First-principles data

second transition state in the aqueous oxidation of the Si-Sn bond of SiH3-SnH3 (a cluster model of SiGeSn) by peracetic acid, 3 further explicit waters, etchant at 1 mol/L, multistep oxidation; at this point: Sn-O forms, Si-Sn breaks, O-O breaks and H transfer by B3LYP-D4/C-PCM => Si-Sn bond distance (bond to the leaving group) 2.665 Å, absolute value of the imaginary frequency 258 cm^-1